wurtzite GaN (P6₃mc, No. 186), Na_Ga defect, net spin 1 μB at charge -1 and 0 μB at charge -2 | HISS + one-dimensional multiphonon theory with HSE06 coupling (remark: from an extrapolated curve; other routes probably dominate; such values missed their lab check badly, and real capture can be far faster) | direct multiphonon capture cross-section at 300 K (hole capture at charge -2) 3.6e-16 cm²
CuAu-I ordered In₀.₅Ga₀.₅As, As_In defect, net spin 0 μB at charge +2 and 1 μB at charge +1 | HISS + one-dimensional multiphonon theory with HSE06 coupling (remark: depends on where the coupling is taken; such values missed their lab check badly, and real capture can be far faster) | direct multiphonon capture cross-section at 300 K (hole capture at charge +1) 7.7e-20 cm²
4H-SiC, Wᵢ defect, net spin 1 μB at charge +1 and 0 μB at charge 0 | r²SCAN + one-dimensional multiphonon theory with HSE06 coupling (remark: from an extrapolated curve; other routes probably dominate; such values missed their lab check badly, and real capture can be far faster) | direct multiphonon capture cross-section at 300 K (hole capture at charge 0) 1.1e-22 cm²
diamond cubic Si (Fd-3m), vacancy of Si next to interstitial O, net spin 1 μB at charge +1 and 0 μB at charge 0 | HISS + one-dimensional multiphonon theory with HSE06 coupling (remark: a lower electronic state was found; one vibration describes it poorly; such values missed their lab check badly, and real capture can be far faster) | direct multiphonon capture cross-section at 300 K (hole capture at charge 0) 1.4e-15 cm²
wurtzite ZnO, v_Zn defect, net spin 1 μB at charge -1 and 0 μB at charge -2 | HISS + one-dimensional multiphonon theory with HSE06 coupling (remark: from an extrapolated curve; near or past the s-wave limit, so it only shows fast capture; depends on where the coupling is taken; such values missed their lab check badly, and real capture can be far faster) | direct multiphonon capture cross-section at 300 K (hole capture at charge -2) 2e-14 cm²
m-HfO₂, Taᵢ defect, net spin 1 μB at charge +4 and 0 μB at charge +3 | HSE06 + one-dimensional multiphonon theory (remark: the spin is unsure; an unsure charge correction; other routes probably dominate; such values missed their lab check badly, and real capture can be far faster) | direct multiphonon capture cross-section at 300 K (electron capture at charge +4) 6.2e-23 cm² | direct multiphonon capture cross-section at 150 K (electron capture at charge +4) 1.2e-23 cm² | direct multiphonon capture cross-section at 450 K (electron capture at charge +4) 6.1e-22 cm² | direct multiphonon capture coefficient at 300 K (electron capture at charge +4) 5.8e-16 cm³/s | activation energy of the capture cross-section near 300 K (electron capture at charge +4) 0.11 eV
C (Fd-3m), F on C's site, net spin 2 μB at charge -1 and 1 μB at charge -2 | r²SCAN + one-dimensional multiphonon theory with HSE06 coupling (remark: one charge would lose its carrier to a band; the carrier changes its orbital on the way; such values missed their lab check badly, and real capture can be far faster) | direct multiphonon capture cross-section at 300 K (electron capture at charge -1) 1.3e-23 cm²
α-Al2O3 (R-3c), Ga on Al's site, net spin 1 μB at charge +1 and 0 μB at charge 0 | HISS + one-dimensional multiphonon theory with HSE06 coupling (remark: such values missed their lab check badly, and real capture can be far faster) | direct multiphonon capture cross-section at 300 K (hole capture at charge 0) 1.7e-16 cm²
ZnGaInO₄ (P2/m, No. 10), Mg_Zn–v_O, with its cations ordered, on the O site with 3 In + 1 Zn neighbours at a mean 2.12 Å, net spin 0 μB at charge +2 and 1 μB at charge +1 | HISS + one-dimensional multiphonon theory with HSE06 coupling (remark: one charge is never the lowest (negative U); the pair isn't bound at some charges; from an extrapolated curve; near or past the s-wave limit, so it only shows fast capture; such values missed their lab check badly, and real capture can be far faster) | direct multiphonon capture cross-section at 300 K (electron capture at charge +2) 3.1e-12 cm²
wurtzite AlN (P63mc), N on Al's site, net spin 1 μB at charge -1 and 2 μB at charge -2 | HISS + one-dimensional multiphonon theory with HSE06 coupling (remark: the carrier changes its orbital on the way; one vibration describes it poorly; from an extrapolated curve; such values missed their lab check badly, and real capture can be far faster) | direct multiphonon capture cross-section at 300 K (electron capture at charge -1) 1.6e-20 cm²
zinc-blende SiGe (F-43m), Y on Si's site, an ordered alloy, net spin 1 μB at charge 0 and 0 μB at charge -1 | HISS + one-dimensional multiphonon theory with HSE06 coupling (remark: from an extrapolated curve; near or past the s-wave limit, so it only shows fast capture; such values missed their lab check badly, and real capture can be far faster) | direct multiphonon capture cross-section at 300 K (hole capture at charge -1) 6.5e-17 cm²
monoclinic ZrO₂ (P2₁/c, No. 14), Li_Zr defect, net spin 1 μB at charge -2 and 0 μB at charge -3 | r²SCAN + one-dimensional multiphonon theory with HSE06 coupling (remark: one charge is never the lowest (negative U); the host also self-traps holes; from an extrapolated curve; near or past the s-wave limit, so it only shows fast capture; such values missed their lab check badly, and real capture can be far faster) | direct multiphonon capture cross-section at 300 K (hole capture at charge -3) 1.8e-12 cm²
hexagonal La2O3 (P-3m1), vacancy of La, net spin 1 μB at charge 0 and 0 μB at charge -1, in a metastable form at charge 0 | DD-r²SCAN + one-dimensional multiphonon theory with HSE06 coupling (remark: the same atoms are lower as another defect; the host also self-traps holes; from an extrapolated curve; other routes probably dominate; near or past the s-wave limit, so it only shows fast capture; such values missed their lab check badly, and real capture can be far faster) | direct multiphonon capture cross-section at 300 K (hole capture at charge -1) 2.7e-14 cm²
beta-Si₃N₄, Si_N defect, on the N site with 3 Si neighbours at a mean 1.73 Å, net spin 1 μB at charge 0 and 0 μB at charge -1, in a metastable form at charge -1 | HISS + one-dimensional multiphonon theory with HSE06 coupling (remark: one charge is never the lowest (negative U); depends on where the coupling is taken; such values missed their lab check badly, and real capture can be far faster) | direct multiphonon capture cross-section at 300 K (electron capture at charge 0) 1.9e-19 cm²
α-quartz SiO₂ (P3₂21, No. 154), P_Si defect, net spin 0 μB at charge +1 and 1 μB at charge 0 | HSE06 + one-dimensional multiphonon theory (remark: one charge is never the lowest (negative U); from an extrapolated curve; other routes probably dominate; such values missed their lab check badly, and real capture can be far faster) | direct multiphonon capture cross-section at 300 K (electron capture at charge +1) 1.4e-19 cm² | direct multiphonon capture cross-section at 150 K (electron capture at charge +1) 2e-23 cm² | direct multiphonon capture cross-section at 450 K (electron capture at charge +1) 1.1e-17 cm² | direct multiphonon capture coefficient at 300 K (electron capture at charge +1) 2.4e-12 cm³/s | activation energy of the capture cross-section near 300 K (electron capture at charge +1) 0.31 eV
beta-Ga2O3 (C2/m), As on O's site, on the O site with 3 Ga neighbours at a mean 1.87 Å, net spin 1 μB at charge +2 and 0 μB at charge +1, in a metastable form at charge +2 | r²SCAN + one-dimensional multiphonon theory with HSE06 coupling (remark: one charge is never the lowest (negative U); the carrier changes its orbital on the way; other routes probably dominate; depends on where the coupling is taken; such values missed their lab check badly, and real capture can be far faster) | direct multiphonon capture cross-section at 300 K (electron capture at charge +2) 3.6e-20 cm²